{"compound": "near-interfacial V_O in an amorphous Al2O3/SiO2 bilayer, both layers amorphous", "system": "6.1 Å into the amorphous SiO2 from interface 1, total charge 0, reaction: among the atoms of Si-Si + HF, a step that breaks F-H and forms Si-H and Si-F", "method": "r2SCAN + transition-state theory with a kT/h prefactor", "remark": "one path at one site in one model; a more direct path may be much lower; may include a change elsewhere in the stack; not checked against measurements", "log10(k_rev/s⁻¹) with zero-point energy correction at 125 °C": -40.9, "log10(k_rev/s⁻¹) with zero-point energy correction at 400 °C": -18.7}
{"compound": "regular Si-O bond near the interface of SiO2 on relaxed Si0.25Ge0.75(001)", "system": "0.4 Å into the Si0.25Ge0.75 from interface 1, total charge 0, reaction: Si-O + H2 → Si-H + H-O", "method": "HISS + transition-state theory with a kT/h prefactor", "remark": "one path at one site in one model; the products have a lower arrangement; not checked against measurements", "log10(k_rev/s⁻¹) with zero-point energy correction at 125 °C": 1.7, "log10(k_rev/s⁻¹) with zero-point energy correction at 400 °C": 6.5}
{"compound": "silicon dangling bond with two Si neighbors and one O neighbor, near the interface between Si(001) and HfO2", "system": "0.4 Å into the Si from interface 1, the upper (001) face of Si against HfO2, total charge 0, reaction: Si• + NH3 → Si-NH2 + H", "method": "HISS + transition-state theory with a kT/h prefactor", "remark": "one path at one site in one model; the bonds that change differ from those named; the released atom ends up bonded, not free; the products have a lower arrangement; not checked against measurements", "log10(k_rev/s⁻¹) with zero-point energy correction at 125 °C": 7.1, "log10(k_rev/s⁻¹) with zero-point energy correction at 400 °C": 9.7}
{"compound": "undercoordinated Si atom (two bonds to O, one to Si, one dangling) near the boundary between SiO2 and the (110) surface of Si0.75Ge0.25 strained to a Si substrate", "system": "1.4 Å into the amorphous SiO2 from interface 1, total charge 0, reaction: Si-H + NH3 → Si-NH2 + H2", "method": "HSE06 + transition-state theory with a kT/h prefactor", "remark": "one path at one site in one model; an end point may not be fully relaxed; more than one step, with one saddle converged; not checked against measurements", "log10(k_rev/s⁻¹) with zero-point energy correction at 125 °C": 2.5, "log10(k_rev/s⁻¹) with zero-point energy correction at 400 °C": 7.0}
{"compound": "SiO2 on Si0.5Ge0.5(001) strained to Si", "system": "Si dangling bond (backed by two Si and one Ge, a centre of the Pb family) near the interface, 0.9 Å into the Si0.5Ge0.5 from interface 1, total charge -1, reaction: Si-H + H in a bond of the channel → bare Si + H2", "method": "r2SCAN + transition-state theory with a kT/h prefactor", "remark": "one path at one site in one model; the bonds that change differ from those named; the products have a lower arrangement; the same calculation in HSE06 missed its lab check", "log10(k_rev/s⁻¹) with zero-point energy correction at 125 °C": 4.8, "log10(k_rev/s⁻¹) with zero-point energy correction at 400 °C": 8.3}
{"compound": "near-interfacial V_O in an amorphous La2O3/SiO2 bilayer, both layers amorphous", "system": "0.3 Å into the amorphous SiO2 from interface 1, total charge 0, reaction: the O vacancy + H2 → 2 H on its cations", "method": "HSE06 + transition-state theory with a kT/h prefactor", "remark": "one path at one site in one model; may include a change elsewhere in the stack; not checked against measurements", "log10(k_rev/s⁻¹) with zero-point energy correction at 125 °C": 0.1, "log10(k_rev/s⁻¹) with zero-point energy correction at 400 °C": 5.6}
{"compound": "normal Al-O bond near the interface of a-Al2O3 on a WSe2 monolayer", "system": "1.8 Å into the amorphous Al2O3 from interface 1, total charge 0, reaction: among the atoms of Al-O + H2, a step that breaks Al-O and H-H and forms Al-H, Al-O and O-H", "method": "HSE06+D3(BJ) + transition-state theory with a kT/h prefactor", "remark": "one path at one site in one model; a more direct path may be much lower; an end point may not be fully relaxed; the path dips below its end; not checked against measurements", "log10(k_rev/s⁻¹) with zero-point energy correction at 125 °C": 2.2, "log10(k_rev/s⁻¹) with zero-point energy correction at 400 °C": 6.8}
{"compound": "vacant O site near the boundary between HfO2 and GaN(0001)", "system": "3.0 Å into the amorphous HfO2 from interface 1, the Ga face, (0001), of GaN against HfO2, total charge +1, reaction: H in the O vacancy → the vacancy + H on a nearby anion", "method": "HISS + transition-state theory with a kT/h prefactor", "remark": "one path at one site in one model; the products have a lower arrangement; not checked against measurements", "log10(k_rev/s⁻¹) with zero-point energy correction at 125 °C": 8.4, "log10(k_rev/s⁻¹) with zero-point energy correction at 400 °C": 10.5}
{"compound": "O vacancy near the interface of orthorhombic HfO2(100) on amorphous SiO2", "system": "1.9 Å into the amorphous SiO2 from interface 1, total charge 0, reaction: Si-Si + H2 → Si-H + H-Si", "method": "RPBE + transition-state theory with a kT/h prefactor", "remark": "one path at one site in one model; may include a change elsewhere in the stack; the products have a lower arrangement; not checked against measurements", "log10(k_rev/s⁻¹) with zero-point energy correction at 125 °C": -8.2, "log10(k_rev/s⁻¹) with zero-point energy correction at 400 °C": 0.7}
{"compound": "near-interface Ge dangling bond with three Ge back-bonds at HfO2/Ge(001)", "system": "0.7 Å into the Ge from interface 2, the lower (001) face of Ge against HfO2, total charge 0, reaction: Ge-H + H′2 → Ge-H′ + HH′", "method": "HISS + transition-state theory with a kT/h prefactor", "remark": "one path at one site in one model; an end point may not be fully relaxed; more than one step, with one saddle converged; not checked against measurements", "log10(k_rev/s⁻¹) with zero-point energy correction at 125 °C": -5.2, "log10(k_rev/s⁻¹) with zero-point energy correction at 400 °C": 2.4}
{"compound": "SiO2 layer on Si(001) (model no. 3)", "system": "Si dangling bond (backed by three Si, a centre of the Pb family) near the interface, 0.9 Å into the Si from interface 1, total charge 0, reaction: Si-H + H2O → Si-OH + H2", "method": "RPBE + transition-state theory with a kT/h prefactor", "remark": "one path at one site in one model; not checked against measurements", "log10(k_rev/s⁻¹) with zero-point energy correction at 125 °C": -8.2, "log10(k_rev/s⁻¹) with zero-point energy correction at 400 °C": 0.7}
{"compound": "O vacancy near the interface of orthorhombic Hf0.5Zr0.5O2(100) on amorphous Al2O3", "system": "0.1 Å into the orthorhombic Hf0.5Zr0.5O2 from interface 2, total charge +1, reaction: H in the O vacancy → the vacancy + H on a nearby anion", "method": "r2SCAN + transition-state theory with a kT/h prefactor", "remark": "one path at one site in one model; the products have a lower arrangement; not checked against measurements", "log10(k_rev/s⁻¹) with zero-point energy correction at 125 °C": 9.6, "log10(k_rev/s⁻¹) with zero-point energy correction at 400 °C": 11.2}
{"compound": "an O vacancy near the interface of amorphous ZrO2 on amorphous Al2O3", "system": "0.1 Å into the amorphous Al2O3 from interface 1, total charge +2, reaction: H in the O vacancy + H on a nearby anion → the vacancy + H2", "method": "HISS + transition-state theory with a kT/h prefactor", "remark": "one path at one site in one model; the vacancy has moved by the end; may include a change elsewhere in the stack; not checked against measurements", "log10(k_rev/s⁻¹) with zero-point energy correction at 125 °C": -1.3, "log10(k_rev/s⁻¹) with zero-point energy correction at 400 °C": 4.7}